Calculations on zinc hopping between interstitial positions in TiN (space group Fm-3m, cubic) with DFT-r2SCAN yield a QTAIM charge of Zn in the ground-state configuration of 0.84 e, a local magnetic moment on Zn in the most stable configuration of 0.0 μ_B, a defect-induced volume change upon relaxation, lowest-energy state of 19.0 Å³, a nearest zinc-nitrogen separation in the lowest-energy state of 1.90 Å and a nearest zinc-titanium separation in the lowest-energy state of 2.24 Å.